When cadmium metaphosphate (C2/c) is calculated with DFT (r2SCAN), the rms displacement along one axis at 0 K (Cd) is 0.039 Å, the rms displacement along one axis at 0 K (P) is 0.043 Å and the rms displacement along one axis at 0 K (O) is 0.064 Å.
When LaFe3(BO3)4 (R32) is calculated with r²SCAN+U, the rms displacement along one axis at 0 K (La) is 0.037 Å, the rms displacement along one axis at 0 K (Fe) is 0.039 Å, the rms displacement along one axis at 0 K (B) is 0.052 Å and the rms displacement along one axis at 0 K (O) is 0.057 Å.